DFT results

When Ta2MoSe2S4 (space group P3m1) is calculated with r2SCAN+rVV10, the nearest neighbours (Ta–S) is 2.47 Å and the nearest neighbours (Mo–Se) is 2.53 Å.
We ran r2SCAN on cubic Ta4Co2N (space group Fd-3m) and found that its nearest neighbours (Ta–N) is 2.17 Å and its nearest neighbours (Ta–Co) is 2.50 Å.
When tetragonal Ca2Si8PoO20 (space group I422) is calculated with r2SCAN, the nearest neighbours (Si–O) is 1.59 Å, the nearest neighbours (Ca–O) is 2.32 Å and the nearest neighbours (Po–O) is 2.32 Å.
When Ni6GaSn (space group P4/mmm) is calculated with r2SCAN, the nearest neighbours (Ni–Ga) is 2.49 Å, the nearest neighbours (Ni–Ni) is 2.49 Å and the nearest neighbours (Ni–Sn) is 2.57 Å.
When triclinic Na2HgIn2I6 (space group P-1) is calculated with r2SCAN+rVV10, the nearest neighbours (Hg–In) is 2.68 Å, the nearest neighbours (In–I) is 2.81 Å and the nearest neighbours (Na–I) is 3.17 Å.
We ran r2SCAN on La3Ru2Ge4 (space group C2/m) and found that its nearest neighbours (Ru–Ge) is 2.45 Å and its nearest neighbours (La–Ge) is 3.11 Å.
We ran r2SCAN on orthorhombic Fe14CoGe (space group Cmmm) and found that its nearest neighbours (Fe–Fe) is 2.45 Å, its nearest neighbours (Fe–Co) is 2.47 Å and its nearest neighbours (Fe–Ge) is 2.48 Å.
We ran r2SCAN on orthorhombic Ti5NbPt6 (space group Cmmm) and found that its nearest neighbours (Ti–Pt) is 2.76 Å and its nearest neighbours (Ti–Nb) is 2.79 Å.
When orthorhombic Sc2Pt2Si3 (space group Cmcm) is calculated with r2SCAN, the nearest neighbours (Si–Si) is 2.28 Å, the nearest neighbours (Pt–Si) is 2.36 Å and the nearest neighbours (Sc–Si) is 2.79 Å.
When orthorhombic CdAsP (space group I2_12_12_1) is calculated with r2SCAN, the nearest neighbours (As–P) is 2.33 Å and the nearest neighbours (Cd–P) is 2.62 Å.
We ran r2SCAN+rVV10 on monoclinic RbLiErCl5 (space group C2/c) and found that its nearest neighbours (Li–Cl) is 2.35 Å, its nearest neighbours (Er–Cl) is 2.60 Å and its nearest neighbours (Rb–Cl) is 3.21 Å.
When hexagonal BaY2Zn6 (space group P6/mmm) is calculated with r2SCAN, the nearest neighbours (Zn–Zn) is 2.46 Å, the nearest neighbours (Y–Zn) is 3.17 Å and the nearest neighbours (Ba–Zn) is 3.27 Å.
We ran r2SCAN+rVV10 on Sr2YTe3 (space group C2/m) and found that its nearest neighbours (Y–Te) is 3.13 Å and its nearest neighbours (Sr–Te) is 3.23 Å.
We ran r2SCAN on rhombohedral BiMg2AlO6 (space group R3) and found that its nearest neighbours (Al–O) is 1.89 Å, its nearest neighbours (Mg–O) is 2.02 Å and its nearest neighbours (Bi–O) is 2.07 Å.
We ran r2SCAN on tetragonal MgCu4 (space group I4/m) and found that its nearest neighbours (Cu–Cu) is 2.50 Å and its nearest neighbours (Mg–Cu) is 2.63 Å.
When CaZnGa (space group Pnma) is calculated with r2SCAN, the nearest neighbours (Zn–Ga) is 2.58 Å and the nearest neighbours (Ca–Zn) is 3.08 Å.
When Pt8Ga3Ge (space group Pm) is calculated with r2SCAN, the nearest neighbours (Pt–Ge) is 2.49 Å and the nearest neighbours (Pt–Ga) is 2.52 Å.
When rhombohedral ScHf2Zr (space group R3m) is calculated with r2SCAN, the nearest neighbours (Hf–Zr) is 3.14 Å and the nearest neighbours (Sc–Hf) is 3.20 Å.
We ran r2SCAN+U on ZnUF6 (space group C2/m) and found that its nearest neighbours (Zn–F) is 2.02 Å and its nearest neighbours (U–F) is 2.19 Å.
We ran r2SCAN on hexagonal ZrMn6Si6 (space group P6/mmm) and found that its nearest neighbours (Si–Si) is 2.43 Å, its nearest neighbours (Mn–Si) is 2.44 Å and its nearest neighbours (Zr–Si) is 2.72 Å.
We ran r2SCAN on rhombohedral K3Tl3PtO8 (space group R-3m) and found that its nearest neighbours (Pt–O) is 2.03 Å, its nearest neighbours (Tl–O) is 2.29 Å and its nearest neighbours (K–O) is 2.70 Å.
When orthorhombic C5H5BrClN (space group Pca2_1) is calculated with r2SCAN+rVV10, the nearest neighbours (H–N) is 1.07 Å, the nearest neighbours (C–H) is 1.08 Å, the nearest neighbours (C–N) is 1.34 Å, the nearest neighbours (C–Br) is 1.88 Å and the nearest neighbours (H–Cl) is 1.92 Å.
When TlCoAsCl6 (space group P312) is calculated with r2SCAN+U+rVV10, the nearest neighbours (Co–Cl) is 2.45 Å, the nearest neighbours (As–Cl) is 2.50 Å and the nearest neighbours (Tl–Cl) is 3.14 Å.
We ran r2SCAN+rVV10 on orthorhombic Ba3AgAs4 (space group Immm) and found that its nearest neighbours (As–As) is 2.45 Å, its nearest neighbours (Ag–As) is 2.69 Å and its nearest neighbours (Ba–As) is 3.29 Å.
We ran r2SCAN on tetragonal Ca5Ag2Au (space group I4/mcm) and found that its nearest neighbours (Ag–Ag) is 2.75 Å, its nearest neighbours (Ca–Ag) is 3.09 Å and its nearest neighbours (Ca–Au) is 3.28 Å.
When tetragonal La5Cu4AuAl15 (space group I4mm) is calculated with r2SCAN, the nearest neighbours (Cu–Al) is 2.43 Å, the nearest neighbours (Au–Al) is 2.52 Å and the nearest neighbours (La–Al) is 3.20 Å.
We ran r2SCAN on Ta5Ga2As (space group Fmmm) and found that its nearest neighbours (Ta–Ta) is 2.56 Å, its nearest neighbours (Ga–Ga) is 2.57 Å, its nearest neighbours (Ta–As) is 2.65 Å and its nearest neighbours (Ta–Ga) is 2.71 Å.
We ran r2SCAN+rVV10 on monoclinic Ba4PdSI2 (space group P2/m) and found that its nearest neighbours (Ba–Pd) is 3.11 Å, its nearest neighbours (Ba–S) is 3.15 Å and its nearest neighbours (Ba–I) is 3.62 Å.
We ran r2SCAN+rVV10 on rhombohedral Ni(ClO4)2 (space group R-3) and found that its nearest neighbours (Cl–O) is 1.41 Å and its nearest neighbours (Ni–O) is 2.04 Å.
We ran r2SCAN on monoclinic AcN2 (space group C2/c) and found that its nearest neighbours (N–N) is 1.31 Å and its nearest neighbours (Ac–N) is 2.47 Å.
We ran r2SCAN on monoclinic La2CeYN4 (space group P2/m) and found that its nearest neighbours (Ce–N) is 2.47 Å, its nearest neighbours (Y–N) is 2.48 Å and its nearest neighbours (La–N) is 2.63 Å.
When AcMn2O6 (space group P-31m) is calculated with r2SCAN+U, the nearest neighbours (Mn–O) is 1.88 Å and the nearest neighbours (Ac–O) is 2.50 Å.